First-principles data

| Compound | Space group | Case | Method | Remark | Result |
|---|---|---|---|---|---|
| (100) IrSnCuS₄ surface | Imma, no. 74 | half a layer of Sn termination above S | DFT-r2SCAN | - | Δz of surface Sn (positive away from the slab center) 0.28 Å |
| (100) Fe₃Tb₄B₆ surface | C2/m, no. 12 | Tb termination above FeB₂ and, on the other side, Fe termination above 2 B | DFT-r2SCAN | - | mean specific surface energy 1.81 J m-2; mean surface stress (f_xx + f_yy)/2 (tension positive) 1.8 N/m |
| RbLiBr2 | Cmcm | (001) surface, ending in half a plane of RbLiBr over Br, from the bulk band edges | r2SCAN+rVV10 | - | E_vac − E_VBM 5.88 eV |
| Si₁.₈₇₅Fe₁.₁₂₅N₄ | P6₃/m, no. 176 | random-alloy phase | DFT-r2SCAN | - | energy of mixing 106.7 meV atom⁻¹; interaction parameter Ω 1.063 eV per shared site; ρ_calc 3.65 g/cm^3; excess volume relative to Vegard's law 3.1 % |
| MgSn5Te6 | C2/m | (131) surface, ending in Te over MgSn5Te4 | r2SCAN+rVV10 | - | tensile surface stress τ averaged over in-plane directions -0.1 N/m |
| V₃Ge₀.₅Ga₀.₅ | Pm3̄n, no. 223 | random-alloy phase | DFT-r2SCAN | - | volume per atom 13.6 Å^3/atom |
| GaHg₂CuS₄ | I4̄, no. 82 | - | DFT-r2SCAN | - | energy above hull (E_hull) 17 meV atom⁻¹; cohesive energy 2.89 eV/atom; ρ_calc 6.26 g/cm^3; formation energy with SOC -0.466 eV/atom |
| (111̄) FeCuAg₂F₇ surface | C2/c, no. 15 | 2 F termination above Ag₂Fe (out of Ag₃Fe) and F, from the bulk band edges | r2SCAN+U | - | E_vac − E_VBM 6.46 eV |
| TiNiGa | P-62m | (11-20) surface, ending in 2 Ti over Ga | DFT-r2SCAN | - | E_vac − E_F 4.06 eV |
| pyrite-type RuS₂ | Pa3̄, no. 205 | Br_S | r2SCAN with HSE06 band edges | further charges may be stable | ZPL position for hole capture by a center of charge 0 1.57 eV; lattice relaxation energy for hole capture by the 0 charge state 0.20 eV; average phonon energy for hole capture in charge state 0 39 meV; Huang–Rhys factor S (lower bound, hole capture, q = 0) 5.0; classical activation barrier to radiationless hole capture at a centre of charge 0 2.42 eV; emission peak energy for radiative hole capture in charge state 0 1.37 eV |
| zinc-blende ZnTe | - | migration of the Fe interstitial, q=0, unpaired electrons: 2 | RPA+ on HSE06's orbitals | The search reached its limit of time before it had tried every likely hop, so a lower path is likelier than usual; By HSE06's final energies the form with 4 unpaired electrons is 0.06 eV lower, but its own barrier failed a test; this method missed its lab check | migration energy E_m for 3D transport 0.51 eV |
| YOF | Pnma | Mg on Y's site | r2SCAN with HSE06 band edges | further charges may be stable | E_ZPL (electron capture, initial charge 0) 5.23 eV; Franck–Condon shift for electron capture at charge 0 1.56 eV; mean energy of the phonons coupled to electron capture by a center of charge 0 55 meV; lower bound on the HR factor for electron capture at charge 0 28.5; classical ΔE_b for nonradiative electron capture at charge 0 2.15 eV; PL band maximum ħω_max for radiative capture of a CBM electron in charge state 0 3.66 eV |